DFT results

* anation of aqueous [CrF3(H2O)3] by F⁻ to give [CrF4(H2O)2]⁻ and H2O: ωB97M-V/C-PCM//B3LYP-D4 with no outer waters (remark: the same calculation in ωB97M-V/SMD missed its lab check; a structure keeps a stray imaginary mode) log10 of the association constant at 25 °C 16.0
* ligand exchange reaction [Pd(H2O)4]²⁺ + NH2OH → [Pd(NH2OH)(H2O)3]²⁺ + H2O in water, ligand, in any protonation state: hydroxylamine: DLPNO-CCSD(T)/CBS//B3LYP-D4 plus ωB97M-V/SMD solvation with no outer waters (remark: the same calculation in ωB97M-V/SMD missed its lab check; the method's mean absolute error on like measurements is 9.5 log units) log10 of the association constant at 25 °C 12.2
* displacement of one H2O from aqueous [Ir(H2O)6]³⁺ by Cl⁻ to form [IrCl(H2O)5]²⁺: r2SCAN-D4/SMD//B3LYP-D4 with no outer waters (remark: the same calculation in ωB97M-V/SMD missed its lab check; the method's mean absolute error on like measurements is 8.8 log units; a structure keeps a stray imaginary mode) log10 of the association constant at 25 °C 17.6
* the aqueous equilibrium [Zn(H2O)6]²⁺ + CH2N5⁻ ⇌ [Zn(CH2N5)(H2O)5]⁺ + H2O, ligand, in any protonation state: 5-aminotetrazolate: ωB97M-V/SMD//B3LYP-D4 with no outer waters (remark: this method missed its lab check; the method's mean absolute error on like measurements is 8.1 log units) log10 of the association constant at 25 °C 4.9, standard free energy of reaction (ΔG°_r, 25 °C) -27.9 kJ mol⁻¹